Simulation summary

When ordered In0.5Ga0.25Al0.25Sb0.25As0.5P0.25 (Cm) is calculated with B3PW91 (remark: doubtful: it includes the strain energy of another functional's geometry), the mixing energy relative to In2GaAlAs3P and In2GaAlSb3P in the Cm structure is 20.75 meV atom⁻¹.